Computed values

Crystal  Symmetry  Case  Functional  Result
ordered Zr₀.₅Ti₀.₅PtTe₄  P2/m, no. 10  -  LDA (VWN)  density of states within about 0.4 eV of the Fermi level 0.433 states/eV per atom
HgBa2CuO4  P4/mmm  neutral Ba vacancy, 32-atom cell  DFT-LDA  density of states within about 0.4 eV of the Fermi level 0.277 states/eV per atom
ordered Zr₀.₂Ti₀.₈N  Immm, no. 71  O-on-N substitution (site 1 of 3), with 10% oxygen  DFT-LDA  density of states within about 0.4 eV of the Fermi level 0.413 states/eV per atom
C15 HfFe2  Fd-3m  neutral Hf-on-Fe antisite, 24-atom cell  r²SCAN  density of states within about 0.4 eV of the Fermi level 0.522 states/eV per atom; spin polarisation near the Fermi level 2.49 %; net spin moment of the cell 25.9 μB; largest spin moment on one atom 2.405 μB